Computed values

According to r2SCAN, an O atom (bonded to 3 In; 3.36 Å from the defect) at interstitial H (charge -1; as H on metal; nearest metals Ga at 1.7 Å, Zn at 1.8 Å, Ga at 2.5 Å, In at 2.9 Å and In at 3.2 Å) in amorphous InGaZnO$_{4}$ quenched at 3 K/ps (remark: such values missed their lab check; a learned potential made the glass; usually not the lowest form at this charge) has a quadrupole coupling C_Q of ¹⁷O of 3.59 MHz and a field-gradient asymmetry η of 0.56.